1. MnPt8 in I4/mmm: PBEsol+SOC density of states within about 0.2 eV of the Fermi level 1.224 states/eV per atom, largest spin moment on one atom 3.606 μB, largest orbital moment on one atom, in size 0.055 μB
2. PtRh in R-3m: DFT-LDA density of states within about 0.2 eV of the Fermi level 1.643 states/eV per atom, mean Fermi velocity 4.465 10⁵ m/s
3. HfSe in F-43m: DFT (PBEsol) density of states within about 0.2 eV of the Fermi level 1.390 states/eV per atom, mean Fermi velocity 2.903 10⁵ m/s, Drude plasma energy (mean over directions) 3.565 eV, resistivity times mean free path, ρλ (mean over directions) 11.37 10⁻¹⁶ Ω m², energy relative to the P-6m2 structure 940.9 meV/atom
4. LaCuGa2 in R-3m: DFT-LDA density of states within about 0.2 eV of the Fermi level 0.536 states/eV per atom, mean Fermi velocity 4.839 10⁵ m/s
5. YRhAgZn in F-43m: r2SCAN meta-GGA density of states within about 0.2 eV of the Fermi level 0.557 states/eV per atom, mean Fermi velocity 5.723 10⁵ m/s
6. Ru3Al5 in I4mm: DFT (PBEsol) density of states within about 0.2 eV of the Fermi level 0.346 states/eV per atom, shear modulus (Hill average) 87.97 GPa, Young's modulus (Hill average) 224.9 GPa, Poisson's ratio (Hill average) 0.278, longitudinal speed of sound in a polycrystal 6.618 km/s, transverse speed of sound in a polycrystal 3.668 km/s
7. CuSnP2 in I-42d: DFT (PBEsol) density of states within about 0.2 eV of the Fermi level 0.484 states/eV per atom, shear modulus (Hill average) 18.84 GPa, Young's modulus (Hill average) 52.53 GPa, elastic constant C11 92.41 GPa, elastic constant C12 80.28 GPa, elastic constant C13 73.19 GPa
8. Zr2MoPd in Fm-3m: DFT (PBEsol) density of states within about 0.2 eV of the Fermi level 0.471 states/eV per atom, shear modulus (Hill average) 66.10 GPa, Young's modulus (Hill average) 175.0 GPa, elastic constant C11 260.1 GPa, elastic constant C12 117.7 GPa, elastic constant C44 62.91 GPa
9. Sr2PtPd3 in R-3m: PBEsol+SOC density of states within about 0.2 eV of the Fermi level 0.572 states/eV per atom
10. CaLaIrCu in Amm2: vdW-DF3-opt1 density of states within about 0.2 eV of the Fermi level 0.550 states/eV per atom, mean Fermi velocity 4.156 10⁵ m/s
11. orthorhombic NiGe in Pnma, -3% biaxial strain in the (001) plane, other dimensions held: r2SCAN meta-GGA density of states within about 0.2 eV of the Fermi level 0.298 states/eV per atom, energy relative to the unstrained cell 29.36 meV/atom, mean in-plane stress, positive in tension -12.79 GPa
12. Sr2MgCu in P4mm: r2SCAN meta-GGA density of states within about 0.2 eV of the Fermi level 0.530 states/eV per atom, mean Fermi velocity 5.076 10⁵ m/s, Drude plasma energy (mean over directions) 3.900 eV, Drude plasma energy (in the basal plane) 3.757 eV, Drude plasma energy (along c) 4.173 eV, resistivity times mean free path, ρλ (mean over directions) 20.24 10⁻¹⁶ Ω m²